Calculated properties

At the GGA-PBEsol level, Zn3Li [#194] shows a highest Gamma-point phonon wavenumber of the calculated cell of 398.7 cm^-1.
At the GGA-PBEsol level, ordered Al0.75In0.25P [#215] shows a highest Gamma-point phonon wavenumber of the calculated cell of 423.2 cm^-1 and a ΔE_mix vs. F-43m InP and F-43m AlP of 8.662 meV atom⁻¹.
At the GGA-PBEsol level, rocksalt LiCl [#225] shows a highest Gamma-point phonon wavenumber of the calculated cell of 245.5 cm^-1.
When Cu (Fm-3m) is measured, the Poisson's ratio is 0.35 (fcc, 293 K), the longitudinal speed of sound is 4660 m/s (ultrasonic), the transverse speed of sound is 2.26 km/s (polycrystal, 293 K) and the Debye temperature is 315 K (3-layer polytype, calorimetric, Debye curve fitted where Cm = half of 3R). At the GGA-PBEsol level, Cu [Fm-3m] shows a highest Gamma-point phonon wavenumber of the calculated cell of 256.7 cm^-1, a Poisson's ratio (Hill) of 0.341, a polycrystalline longitudinal elastic wave velocity v_l of 5.128 km/s, a transverse acoustic velocity v_T in polycrystalline form of 2.522 km/s and a Debye temperature Θ_D from the average sound velocity of 375.1 K.
According to GGA-PBEsol, B8PN7 [P3m1] has a highest Gamma-point phonon wavenumber of the calculated cell of 1164 cm^-1 and a ΔE_mix vs. P63mc BN and P63mc BP of 288.9 meV atom⁻¹.
At the GGA-PBE level, ordered Na1.75Li0.25O [#215] shows a highest Gamma-point phonon wavenumber of the calculated cell of 372.4 cm^-1.
At the GGA-PBEsol level, MgO [#225] shows a highest Gamma-point phonon wavenumber of the calculated cell of 540.9 cm^-1.